Computed values

MACE-MPA-0 (machine-learned potential) predicts that Li2MgCdAs2 [P-4m2] has an elastic tensor component C44 of 30.60 GPa, a Poisson's ratio ν_H in the Hill approximation of 0.271, a longitudinal sound velocity v_l (polycrystalline) of 4.782 km s⁻¹, an isotropic aggregate V_S of 2.678 km s⁻¹ and a θ_D^el of 323.7 K.
GGA-PBEsol predicts that SnHgS2 [P-3m1] has an elastic tensor component C44 of 5.54 GPa, a Poisson's ratio ν_H in the Hill approximation of 0.255, a longitudinal sound velocity v_l (polycrystalline) of 2.597 km s⁻¹, an isotropic aggregate V_S of 1.489 km s⁻¹ and a θ_D^el of 168.2 K.
PET-OMAD-S (machine-learned potential) gives K3Cu3Sb2 [R-3m] an elastic tensor component C44 of 13.11 GPa, a Poisson's ratio ν_H in the Hill approximation of 0.295, a longitudinal sound velocity v_l (polycrystalline) of 2.884 km s⁻¹, an isotropic aggregate V_S of 1.555 km s⁻¹ and a θ_D^el of 172.2 K.
PET-OMat-S (machine-learned potential) gives BaNiZn [P-6m2] an elastic tensor component C44 of 18.03 GPa, a Poisson's ratio ν_H in the Hill approximation of 0.333, a longitudinal sound velocity v_l (polycrystalline) of 3.324 km s⁻¹, an isotropic aggregate V_S of 1.665 km s⁻¹ and a θ_D^el of 189.9 K.
MACE-MPA-0 (machine-learned potential) predicts that In2Al2PSb3 [R3m] has an elastic tensor component C44 of 18.57 GPa, a Poisson's ratio ν_H in the Hill approximation of 0.312, an empirically estimated Vickers hardness of 3.170 GPa, a longitudinal sound velocity v_l (polycrystalline) of 4.064 km s⁻¹, an isotropic aggregate V_S of 2.124 km s⁻¹ and a θ_D^el of 226.9 K.
GGA-PBEsol gives Al3Ga [Pm-3m] an elastic tensor component C44 of 21.02 GPa, a Poisson's ratio ν_H in the Hill approximation of 0.408, a longitudinal sound velocity v_l (polycrystalline) of 4.973 km s⁻¹, an isotropic aggregate V_S of 1.956 km s⁻¹ and a θ_D^el of 260.1 K.
GGA-PBEsol predicts that Rb3OI [Pm-3m] has an elastic tensor component C44 of 9.75 GPa, a Poisson's ratio ν_H in the Hill approximation of 0.235, a longitudinal sound velocity v_l (polycrystalline) of 2.944 km s⁻¹, an isotropic aggregate V_S of 1.732 km s⁻¹ and a θ_D^el of 176.6 K.
HSE gives Ti2WRu [Fm-3m] an elastic tensor component C44 of 27.15 GPa, a Poisson's ratio ν_H in the Hill approximation of 0.408, a longitudinal sound velocity v_l (polycrystalline) of 5.153 km s⁻¹, an isotropic aggregate V_S of 2.034 km s⁻¹ and a θ_D^el of 278.7 K.
SevenNet-l3i5 (machine-learned potential) predicts that Rb5KO2Te [P4/mmm] has an elastic tensor component C44 of 4.68 GPa, a Poisson's ratio ν_H in the Hill approximation of 0.313, a longitudinal sound velocity v_l (polycrystalline) of 2.764 km s⁻¹, an isotropic aggregate V_S of 1.442 km s⁻¹ and a θ_D^el of 141.1 K.
PET-OMat-S (machine-learned potential) predicts that CoNiGe2Si2 [R-3m] has an elastic tensor component C44 of 40.09 GPa, a Poisson's ratio ν_H in the Hill approximation of 0.370, a longitudinal sound velocity v_l (polycrystalline) of 5.558 km s⁻¹, an isotropic aggregate V_S of 2.526 km s⁻¹ and a θ_D^el of 350.8 K.
PET-OMat-S (machine-learned potential) predicts that SrZn2P2 [I4/mmm] has an elastic tensor component C44 of 8.66 GPa, a Poisson's ratio ν_H in the Hill approximation of 0.327, a longitudinal sound velocity v_l (polycrystalline) of 4.275 km s⁻¹, an isotropic aggregate V_S of 2.166 km s⁻¹ and a θ_D^el of 264.8 K.
HSE gives YScCS [P-6m2] an elastic tensor component C44 of 80.32 GPa, a Poisson's ratio ν_H in the Hill approximation of 0.220, a longitudinal sound velocity v_l (polycrystalline) of 7.375 km s⁻¹, an isotropic aggregate V_S of 4.419 km s⁻¹ and a θ_D^el of 564.6 K.